Simulation summary

- bare silicon (001) wafer surface, 2×1 reconstructed, reaction SiHCl3(g) → SiCl3* + H* (dissociative adsorption; SiCl3 goes to the Ge atom and H to the Si atom) at the two atoms of one dimer (bare Si and bare Ge), A = 2.36 nm² per surface cell: r2SCAN+rVV10 (remark: this method missed its lab check on barriers) Ea (relative to the adsorbed state) 0.38 eV, relative energy of the transition state (zero = separated reactants) -0.03 eV, reverse activation energy 2.14 eV, max(Ej − Ei) over all states i and later states j of the reaction path 0.38 eV